Computed values

Formula & Space group & System & Theory & Remark & Harmonic average of the effective mass of holes over crystal directions [m_e] \\
\hline
SnZrSe2S2 & P3m1, #156 & m/n superlattice, m = 2, n = 2 & PBE+D3(BJ) & - & 0.340 \\
Zn2HgCdS2Se2 & P3m1, #156 & m/n superlattice, m = 2, n = 2 & DFT-PBEsol & - & 0.223 \\
K4Cl2IBr & P2/c & 2 + 2 superlattice & DFT (LDA) & doubtful & 1.661 \\
ordered Al0.5Ga0.5N & P3m1, #156 & m/n superlattice, m = 1, n = 1 & DFT-PBE & - & 0.652 \\